Simulation summary

CuC<sub>2</sub>N<sub>4</sub>H<sub>3</sub> (P2<sub>1</sub>/c)
functional: r²SCAN+rVV10
elongation of the equilibrium crystal shape: 1.04
equilibrium morphology flatness: 2.27
Wulff area fraction of the main facet family: 32 %
weighted surface energy of the Wulff shape: 0.35 J/m²
energy of formation for a particle 5 nanometres in size: -0.002 eV per atom
Wulff shape sphericity Ψ: 0.82

TaV<sub>5</sub>C<sub>6</sub> (C2/m)
functional: r2SCAN meta-GGA
D<sub>calc</sub>: 7.52 g cm⁻³
decomposition energy (negative if stable): 84 meV per atom
energy of cohesion: 6.95 eV per atom
D(E<sub>F</sub>): 0.42 per eV per atom

Sr<sub>4</sub>BiZrV<sub>6</sub>O<sub>22</sub> (P1)
functional: r2SCAN meta-GGA
remark: the magnetic order is undecided
magnetic moment: 0.03 Bohr magnetons per atom

tetragonal Nb<sub>5</sub>Ge<sub>3</sub>(2 1 3) slab
functional: r²SCAN+rVV10
E<sub>surf</sub>: 2.31 J/m²

Ga24WB7N32 (P1)
functional: r2SCAN meta-GGA
cell volume per atom: 10.3 Å³ per atom

Sc2RuAu (Fm-3m), (311) surface
functional: r²SCAN+rVV10
E<sub>surf</sub>: 1.95 J/m²

Ni<sub>2</sub>GaO<sub>2</sub>(BO<sub>3</sub>) (Pbam), (1 0 1) face
functional: r²SCAN+U
E<sub>surf</sub>: 1.38 J/m²

K<sub>3</sub>AsSe<sub>3</sub>(1 1 0) slab (P2<sub>1</sub>3)
functional: r2SCAN meta-GGA
E<sub>surf</sub>: 0.24 J/m²

CrCoAs (P-62m), (11-21) surface
functional: r2SCAN meta-GGA
remark: on the CoAs side of (11−21), with the saddle 0.19 eV below the gas
E<sub>a</sub>(H<sub>2</sub>O(g) dissociative adsorption, r2SCAN): 0.00 eV

BaIn<sub>2</sub>Sb<sub>4</sub> (Pnma), compare: mixture
functional: RPBE
V<sub>RPBE</sub>: 35.48 Å³ per atom
formation energy computed using the RPBE functional: -0.373 eV per atom

Sr<sub>16</sub>V<sub>7</sub>WO<sub>32</sub> (P4/mmm)
functional: r²SCAN+U
modulus of elasticity in shear: 74 GPa
elastic modulus (E): 188 GPa

SrBi<sub>2</sub>O<sub>6</sub>(2-1-11) slab (P-31m)
functional: r2SCAN meta-GGA
E<sub>surf</sub>: 0.82 J/m²

bismuth monotelluride (BiTe) (P-3m1)
functional: r²SCAN+rVV10
D<sub>calc</sub>: 7.96 g cm⁻³
decomposition energy (negative if stable): 4 meV per atom
energy of cohesion: 2.73 eV per atom
D(E<sub>F</sub>): 0.02 per eV per atom
lab value: density = 8.16 g/cm³ (tsumoite, measured specific gravity)

ZnAl<sub>2</sub>GeN<sub>4</sub> (Pmn2<sub>1</sub>)
functional: an optimally tuned hybrid with spin-orbit coupling
calculated band gap E<sub>g</sub>: 4.98 eV

Al<sub>4</sub>Ge<sub>2</sub>O<sub>8</sub>(OH)F<sub>3</sub> (Pc)
functional: an optimally tuned hybrid (PBE-based, with a spin-orbit correction)
calculated difference between the minimum direct gap and the fundamental gap with the optimally tuned hybrid functional: 0.00 eV

Fe6Ge2B (P-62m), (11-20) surface
functional: r2SCAN meta-GGA
E<sub>surf</sub>: 1.82 J/m²